DFT results

Compound & System & Theory & Remark & Result \\
\hline
H at an interstitial site in amorphous Sn-Zn oxide (Sn:Zn = 1:2 at. ratio) & S5 (154-atom structural model) & HISS + transition-state theory with r2SCAN prefactors & a learned potential made the glass; the activation energy is too high, to judge by measurements on In-Ga-Zn oxides & log10(D [cm²/s]) (q = +1, T = 100 °C) -16.1; log10(D [cm²/s]) (q = +1, T = 200 °C) -13.0; log10(D [cm²/s]) (q = +1, T = 300 °C) -11.0; log10(D [cm²/s]) (q = +1, T = 400 °C) -9.6 \\
H_i in a-InGaZnO$_4$ & sample-averaged value & HISS + transition-state theory with r2SCAN prefactors & a learned potential made the glass; the activation energy is too high, to judge by measurements & log10(D [cm²/s]) (q = +1, T = 100 °C) -19.8 \\
H at an interstitial site in amorphous In-Ge oxide (In:Ge = 5:1 at. ratio) & sample-averaged value & HISS + transition-state theory with r2SCAN prefactors & a learned potential made the glass; the activation energy is too high, to judge by measurements on In-Ga-Zn oxides & log10(D [cm²/s]) (q = +1, T = 100 °C) -17.6; log10(D [cm²/s]) (q = +1, T = 200 °C) -14.2; log10(D [cm²/s]) (q = +1, T = 300 °C) -12.0; log10(D [cm²/s]) (q = +1, T = 400 °C) -10.5 \\
hydrogen interstitial defect in amorphous In-Ga-Zn oxide of metal composition In:Ga:Zn = 1:2:1 & S6 (171-atom structural model) & DD-PBE0 + transition-state theory with r2SCAN prefactors & a learned potential made the glass; the activation energy is too high, to judge by measurements & log10(D [cm²/s]) (q = +1, T = 100 °C) -14.2; log10(D [cm²/s]) (q = +1, T = 200 °C) -11.7; log10(D [cm²/s]) (q = +1, T = 300 °C) -10.2; log10(D [cm²/s]) (q = +1, T = 400 °C) -9.1 \\